DFT results

- C replacing O, plus added F, near the interface of an amorphous HfO₂ layer on amorphous InGaZnO₄, 0.9 Å into the a-InGaZnO₄ from interface 1: DFT-HSE06 (remark: one site in one model) net spin moment (charge state +3) 0.00 μB
- missing O atom with F added, near the boundary of amorphous HfO₂ on amorphous SiO₂, 5.5 Å into the a-HfO₂ from interface 1: DFT-HSE06 (remark: one site in one model) net spin moment (charge state +1) 0.00 μB, length of the F atom's shortest bond, to Hf (charge state +1) 2.115 Å, intrinsic atomic orbital (IAO) charge of the F atom (charge state +1) -0.47 e
- an O vacancy with added H near the interface of SiO2 on Si0.75Ge0.25(110) strained to Si, 0.3 Å into the amorphous SiO2 from interface 1: DFT-HSE06 (remark: one site in one model) net spin moment (charge state +1) 0.00 μB, length of the H atom's shortest bond, to Si (charge state +1) 1.623 Å, intrinsic atomic orbital (IAO) charge of the H atom (charge state +1) -0.18 e
- O_i in the interfacial region of Al₂O₃ on Ge(001), 0.6 Å into the Ge from interface 2, the lower (001) face of Ge against Al2O3, bonded to 2 Ge at charge 0, bonded to 1 Al + 2 Ge at charge -2: DFT-HSE06 (remark: one site in one model) net spin moment (charge state -2) 0.00 μB, length of the O atom's shortest bond, to Ge (charge state -2) 1.851 Å, intrinsic atomic orbital (IAO) charge of the O atom (charge state -2) -0.86 e
- extra hydrogen atom in an interstitial position near the boundary between Al₂O₃ (amorphous) and In₂O₃(001) (bixbyite), 0.9 Å into the bixbyite In2O3 from interface 1, bonded to 1 O at charge +1, bonded to 1 Al + 1 In at charge -1: DFT-HSE06 (remark: one site in one model) net spin moment (charge state -1) 0.00 μB, length of the H atom's shortest bond, to Al (charge state -1) 1.689 Å, intrinsic atomic orbital (IAO) charge of the H atom (charge state -1) -0.27 e
- single F atom on a freestanding 1H-MoS₂ monolayer with one S vacancy in the top surface, where it lands from below: RPBE-D3(0) on r2SCAN+rVV10 geometries net spin moment 1 μB
- (OH)_Te substitutional defect in an isolated GaTe monolayer: DFT-HSE06 (remark: such sites, shapes and spins missed their lab check) net spin moment (charge +1) 0.0 μB, net spin moment (charge 0) 1 μB, net spin moment (charge -1) 0.0 μB
- Ga vacancy with added H near the interface of amorphous SiO2 on β-Ga2O3(-201), 2.5 Å deep, β-Ga₂O₃ side of interface 1: DFT-HSE06 (remark: one site in one model) net spin moment (charge state -1) 1 μB, length of the H atom's shortest bond, to O (charge state -1) 0.988 Å, intrinsic atomic orbital (IAO) charge of the H atom (charge state -1) 0.40 e, largest Hirshfeld spin of one atom, on O (charge state -1) 0.75 μB
- O_i near the interfaces of the HfO₂/SiO₂/Si(001) stack, upper (001) Si/SiO₂ face, interface 1, 0.8 Å into Si, bonded to 2 Si (charge 0) or 2 Si (charge -2): DFT-HSE06 (remark: one site in one model; the defect moves or rebonds away from this site; its depth differs with its charge) net spin moment (charge state -2) 0.00 μB, length of the O atom's shortest bond, to Si (charge state -2) 1.584 Å, intrinsic atomic orbital (IAO) charge of the O atom (charge state -2) -0.92 e
- near-interfacial O_i defect in an a-La₂O₃/a-SiO₂ stack, at a depth of 3.2 Å in amorphous La₂O₃ from interface 1, bonded to 4 La + 1 O for q = +2 and to 4 La for q = -2: DFT-HSE06 (remark: one site in one model; the defect moves or rebonds away from this site; its depth differs with its charge) net spin moment (charge state -2) 0.00 μB, length of the O atom's shortest bond, to La (charge state -2) 2.253 Å, intrinsic atomic orbital (IAO) charge of the O atom (charge state -2) -0.71 e
- V_O near the a-HfO₂/a-In₂O₃ interface, distance to interface 1 = 5.4 Å, in a-HfO₂, Hf coordination number 2: DFT-HSE06 (remark: one site in one model) net spin moment (charge state +2) 0.00 μB, shortest distance across the vacancy, Hf-Hf (charge state +2) 4.59 Å
- a C vacancy near the interface of SiO2 on 4H-SiC(1-100), 0.2 Å into the 4H-SiC from interface 2, at a site bonded to 1 O + 3 Si: DFT-HSE06 (remark: one site in one model; the defect moves or rebonds away from this site) net spin moment (charge state +2) 0.00 μB, shortest distance across the vacancy, O-Si (charge state +2) 1.82 Å
- V_N–O complex near the Al₂O₃/Al₀.₂₅Ga₀.₇₅N(0001) interface, 1.5 Å deep in Al₀.₂₅Ga₀.₇₅N, interface 1, Ga-face (0001) Al₀.₂₅Ga₀.₇₅N/Al₂O₃: DFT-HSE06 (remark: one site in one model) net spin moment (charge state -1) 0.00 μB, length of the O atom's shortest bond, to Al (charge state -1) 1.757 Å, intrinsic atomic orbital (IAO) charge of the O atom (charge state -1) -0.83 e
- Hf on Si's site near the interface of pseudomorphic Si0.75Ge0.25 on Si(001), 2.0 Å from interface 1 into the Si, bonded to 4 Si atoms: DFT-HSE06 (remark: one site in one model) net spin moment (charge state +2) 0.00 μB, length of the Hf atom's shortest bond, to Si (charge state +2) 2.574 Å, intrinsic atomic orbital (IAO) charge of the Hf atom (charge state +2) 0.58 e
- interstitial H in the near-interface region of the Al₂O₃/In₀.₅Ga₀.₅As(110) system, 0.1 Å into the In0.5Ga0.5As from interface 2, the lower (110) face of In0.5Ga0.5As against Al2O3, bonded to 1 As at charge +1, bonded to 1 Ga at charge -1: DFT-HSE06 (remark: one site in one model) net spin moment (charge state -1) 0.00 μB, length of the H atom's shortest bond, to Ga (charge state -1) 1.606 Å, intrinsic atomic orbital (IAO) charge of the H atom (charge state -1) -0.16 e
- As vacancy near the interface of pseudomorphic Al₀.₂₅Ga₀.₇₅As on GaAs(001), distance from interface 1 into GaAs = 6.4 Å, 4 bonds to Ga: DFT-HSE06 (remark: one site in one model; the defect moves or rebonds away from this site) net spin moment (charge state -3) 0.00 μB, shortest distance across the vacancy, Ga-Ga (charge state -3) 2.41 Å